Task: estimate the GGA-PBEsol result for AgAuLaPd (R3m).
Answer: resistivity ρ at 300 K 26 μΩ-cm

Task: estimate the GGA-PBEsol result for CaGePtSi₂ (I4mm).
Answer: resistivity ρ at 300 K 26 μΩ-cm

Q: What does r2SCAN meta-GGA give for TeYZr (P4/nmm)?
A: The resistivity ρ at 300 K is 21 μΩ-cm.

Q: What does r2SCAN meta-GGA give for ZrPtPdZn (I-4m2)?
A: The resistivity ρ at 300 K is 44 μΩ-cm.

Q: What does GGA-PBEsol give for GaMgPdY (F4̄3m) (remark: doubtful: two programs disagree under PBEsol)?
A: The resistivity ρ at 300 K is 32 μΩ-cm.

Task: estimate the GGA-PBEsol result for HfMoPdTi (F4̄3m) (constrained to the HfTiMoCu lattice).
Answer: resistivity ρ at 300 K 10 μΩ-cm

Task: estimate the GGA-PBEsol result for ZrTiRu (I4mm).
Answer: resistivity ρ at 300 K 28 μΩ-cm

Q: What does GGA-PBEsol give for TaAl2 (Cmcm)?
A: The resistivity ρ at 300 K is 15 μΩ-cm.